Calculated properties

* Mo deposition on an Mo(111) substrate by thermal ALD with sequential exposures to MoO2Cl2 and then B2H6, doses: 10 Pa for 2 s then 100 Pa for 10 s, with 5 s purges: a mean-field microkinetic model on rev-vdW-DF2 (worse than guessing on published processes) (remark: this model missed its lab check; a real surface may go on oxidising; saturation is unsure, as dense layers rebuild the surface; no growth of Mo, with solid B2O3 favoured; that may be false, as this functional puts deposition too far uphill) net Mo growth per cycle (100 °C) 0.00 atoms/nm²